Calculated properties

baddeleyite-type HfO2, (S_O–F_i) defect complex, in its lowest form at each charge / DFT-HSE06 (remark: it may have changed its form; not checked against measurements) / ΔE_form (+2% biaxial strain, (001) plane, q = +1, EF at VBM) -357 meV